Ti5Si3C(11-20) (P6_3/mcm, hexagonal) was studied in PBEsol, where its surface formation energy equals 2.43 J/m².
The (100) surface of Hg2CdTe2S (Cmc21) was studied in r2SCAN, where its surface formation energy equals 0.12 J/m².
Yb3AlO(221) (Pm-3m, cubic) was studied in r2SCAN, where its surface formation energy equals 1.26 J/m².
Within r2SCAN, the (11-23) surface of Sc3Rh4Zn (R-3m) is found to have a surface formation energy of 1.98 J/m².
Within r2SCAN, TiPt2Cu(110) (I4/mmm, tetragonal) is found to have a surface formation energy of 2.40 J/m².
The (11-21) surface of Sc2MoO6 (P321) was studied in r2SCAN+rVV10, where its surface formation energy equals 1.15 J/m².
Within PBEsol, the (211) surface of SrAg9Zn2 (I41/amd) is found to have a surface formation energy of 1.00 J/m².
CsAgSe4(013) (P2_12_12_1, orthorhombic) was studied in r2SCAN+rVV10, where its surface formation energy equals 0.30 J/m².